[PBE] orthorhombic CoNiCu2 (space group Pmm2, #25), under uniaxial strain of +2% in the [100] direction, other dimensions fixed: net magnetic moment = 0.51 μB/atom
[LDA] orthorhombic MnFePdNi (space group Pmmm, #47): net magnetic moment = 1.77 μB/atom
[PBEsol] tetragonal NiSc2O4 (space group I4/mmm, #139): net magnetic moment = 0.08 μB/atom
[LDA] tetragonal Sr2MoCrO6 (space group P4/mmm, #123), (001)-plane biaxial strain: +1% (remark: not the ground state): net magnetic moment = 0.21 μB/atom
[PBE+U] Mn2ZnO3 (space group Immm): net magnetic moment = 0.00 μB/atom
[PBE] VCo2 (space group P-3m1): net magnetic moment = 0.47 μB/atom
[LDA] tetragonal Sr2RuNbO6 (space group I4/m, #87), (001)-plane biaxial strain: -1.5%: net magnetic moment = 0.08 μB/atom
[WC] orthorhombic TiHf2NbO8 (space group Cmmm, #65): net magnetic moment = 0.07 μB/atom
[PBE+U] Mn3Ni4ZnO12 (space group Im-3): net magnetic moment = 0.75 μB/atom
[LDA] Fe3Co3Pt2 (space group Pmmm), +1.5% uniaxial strain along [100]: net magnetic moment = 1.59 μB/atom
[PBE] monoclinic HfNbV2O8 (space group C2/m, #12), (100)-plane biaxial strain: -1.2%: net magnetic moment = 0.25 μB/atom
[optB88-vdW] NiCo2B (space group Pnma), +2.25% biaxial strain in the (001) plane: net magnetic moment = 0.59 μB/atom
[PBEsol] Ba2RuNbO6 (space group P4/mmm), +3% biaxial strain in the (110) plane, other dimensions held: net magnetic moment = 0.11 μB/atom
[SCAN] HgMnSe2 (space group R3m): net magnetic moment = 1.25 μB/atom
[PBE] orthorhombic RuCoPtNi (space group Pmmm, #47), at the lattice parameters of FeCoPtNi: net magnetic moment = 0.63 μB/atom
[PBEsol] MnCuCd2 (space group P4/mmm), +2.4% biaxial strain in the (001) plane, other dimensions held: net magnetic moment = 0.96 μB/atom
[PBE] KMnS2 (space group C2/c), +1.6% uniaxial strain along [100], other dimensions held: net magnetic moment = 0.50 μB/atom
[AM05] γ′-Fe4C (space group Pm-3m), +2.4% uniaxial strain along [110]: net magnetic moment = 1.61 μB/atom
[PBE] orthorhombic Fe2Ni3Cd3Ga2 (space group Cmcm, #63): net magnetic moment = 0.00 μB/atom
[PBEsol] tetragonal SrRuO3 (space group I4/mcm, #140): net magnetic moment = 0.36 μB/atom; vs lab value: SrRuO3 (orthorhombic): saturation moment per atom 0.28 μB (low temperature)
[PBE] Cs2NiAuF6 (space group Fm-3m): net magnetic moment = 0.10 μB/atom
[PBE] orthorhombic LuCoGe (space group Pnma, #62): net magnetic moment = 0.00 μB/atom
[PBE] tetragonal CoF2 (space group P42/mnm, #136), (001)-plane biaxial strain: -1.2%: net magnetic moment = 0.00 μB/atom
[LDA (VWN)] trigonal CrSe2 (space group P-3m1, #164): net magnetic moment = 0.72 μB/atom
[r2SCAN] orthorhombic RbCoSnF7 (space group Cmcm, #63): net magnetic moment = 0.00 μB/atom
[r2SCAN] monoclinic Na2Mn3GaO8 (space group C2/c, #15): net magnetic moment = 0.71 μB/atom
[PBEsol] Au2Co7Sn3 (space group P3m1): net magnetic moment = 0.71 μB/atom
[r²SCAN+rVV10] rhombohedral TiScO3 (space group R3c, #161): net magnetic moment = 0.20 μB/atom
[PBEsol] MnBiSbTe4, 2D slab: net magnetic moment = 0.71 μB/atom
[WC] V4AlSe8 (space group F-43m), on the lattice of V4AlS8: net magnetic moment = 0.00 μB/atom
[LDA+U] monoclinic Ca3MnO4 (space group C2/m, #12): net magnetic moment = 0.62 μB/atom
[PBEsol] α-Co (space group P63/mmc, #194), (0001)-plane biaxial strain: +1.6%: net magnetic moment = 1.61 μB/atom; vs lab value: unstrained Co (P63/mmc): saturation moment per atom 1.72 μB (bulk)